r²SCAN run on B2CoRe (space group Amm2, #38) finished: lowest optical phonon at the zone centre (negative if imaginary) = 132.1 cm⁻¹
LDA run on PtSSe3Zr (space group P3m1, #156) finished: density of states within about 0.2 eV of the Fermi level = 0.191 states/eV per atom
PBEsol run on AcHgIO6 (space group P312, #149), +3% biaxial strain in the (0001) plane finished: lowest optical phonon at the zone centre (negative if imaginary) = 33.55 cm⁻¹, mean electronic relative permittivity = 4.413, long-wavelength refractive index (mean over directions) = 2.101
BEEF-vdW run on ordered LiMg0.5Zn0.5As (space group P-4m2, #115) finished: lowest optical phonon at the zone centre (negative if imaginary) = -203.1 cm⁻¹
LAK run on AlNi2Y (space group P6_3/mmc, #194) finished: formation energy = -0.50 eV per atom
r²SCAN+D3(BJ) run on AlCsTe2 (space group C2/c, #15) finished: mean electronic relative permittivity = 4.498, long-wavelength refractive index (mean over directions) = 2.121
r²SCAN run on ordered Ge0.5Sn2.5C (space group Pmm2, #25) (remark: without LO-TO splitting) finished: highest zone-center phonon = 648 cm⁻¹
SevenNet-l3i5 (machine-learned potential) run on Br4CuSr (space group I4/mcm, #140) finished: bulk modulus = 28 GPa
LDA (VWN) run on hexagonal Na3P (space group P63/mmc) finished: calculated smallest direct gap = 0.382 eV
HSE06+D3 run on ordered BCl1.5I1.5 (space group Pm, #6), at 1.5 GPa (remark: without LO-TO splitting) finished: highest zone-center phonon = 943 cm⁻¹
LDA run on HgPbSe2 (space group Cm, #8), at 4 GPa finished: calculated band gap = 0.61 eV
HSE12s run on AlBIn2N3P (space group Amm2, #38) finished: calculated band gap = 1.11 eV